| formula | space group | theory | remark | result |
|---|---|---|---|---|
| CoIrLaO$_{6}$Ra | P1, no. 1 | r2SCAN+U | - | m$_{e}$* at 7° from [110] 1.5 m0; effective electron mass at 20° to the ab-plane normal 3.8 m0 |
| FeMgO$_{6}$Sr$_{2}$ | Fm$\bar{3}$m, no. 225 | r2SCAN+U | metallic, and in good metals electrons carry most of the heat | Pugh's ductility index (B/G) 1.65; longitudinal acoustic velocity 7.09 km/s; shear sound velocity 4.11 km/s; v$_{m}$ 4.56 km/s; Debye temp. 600 K; theoretical minimum κ$_{L}$ 1.7 W/(m K) |
| BaGaInMg$_{2}$ | I4mm, no. 107 | r2SCAN | - | unscreened plasma frequency 4.57 eV; root mean square (RMS) electron velocity on the Fermi surface 7.31 ×10⁵ m/s; bulk resistivity × electron mean free path 17.7 ×10⁻¹⁶ Ω m²; minimum plasma frequency 4.20 eV; ω$_{p}$,max 5.23 eV; resistivity × MFP along the best axis 14.9 ×10⁻¹⁶ Ω m² |
| RbScVBr6 | P-31c | r2SCAN+U+rVV10 shifted to the HSE06 gap | - | photon energy at which the direct absorption coefficient reaches 1 μm⁻¹ 3.31 eV; calculated absorption edge offset above E$_{g}$ 0.06 eV; photon energy at which the direct absorption coefficient reaches 10 μm⁻¹ 3.42 eV; α$_{dir}$(589 nm) 0.00 per μm; theoretical maximum power conversion efficiency of a 0.5 μm thick solar cell from direct absorption 1.3 % |
| Ag$_{2}$FeY$_{8}$ | C2/m, no. 12 | r2SCAN | - | average Bader volume of Y 22.2 Å^3; average Bader volume of Fe 42.5 Å^3; average Bader volume of Ag 41.1 Å^3 |
| C$_{13}$H$_{13}$N$_{5}$O$_{6}$ | P$\bar{1}$, no. 2 | r2SCAN+rVV10 | - | E$_{f}$ -0.20 eV per atom |
| Cl$_{2}$O$_{3}$Sb$_{2}$Zn | Pnma, no. 62 | r2SCAN+rVV10 | - | calculated smallest direct gap 4.28 eV; calculated band gap with SOC 4.20 eV |
| BaO$_{6}$PtSr$_{2}$ | P2$_{1}$/c, no. 14 | r2SCAN | - | d$_{NN}$(Pt–O) 1.95 Å; d$_{NN}$(Sr–O) 2.48 Å; d$_{NN}$(Ba–O) 2.51 Å |
| RuRh2Ga3 | P-3m1 | r2SCAN | - | average Bader volume of Ru 16.3 Å^3; average Bader volume of Rh 16.2 Å^3; average Bader volume of Ga 10.7 Å^3 |
| CuLa$_{2}$Ru | P2$_{1}$/m, no. 11 | r2SCAN | - | L* 82; redness (a*) -1; CIELAB b* -1; metric chroma C*$_{ab}$ 1 |
| Ca$_{6}$HNPb$_{2}$ | Fm$\bar{3}$m, no. 225 | r2SCAN | - | average QTAIM charge of Ca 1.33 e; average QTAIM charge of Pb -2.53 e; average QTAIM charge of N -2.04 e; average QTAIM charge of H -0.86 e |
| Na$_{15}$Pb$_{4}$ | I$\bar{4}$3d, no. 220 | r2SCAN | - | total spin moment (SOC included) 0.00 μB per formula unit |